When an Ir atom occupying a Zn lattice site in LiNbO3-type zinc metatitanate (space group R3c, #161) (substituted fraction x = 1/8) is calculated with DFT (r2SCAN), the a is 5.081 Å, the c is 13.82 Å, the avg. dopant–NN distance (6 neighbors) is 2.066 Å and the volumetric strain based on volume per atom is 0.444 %.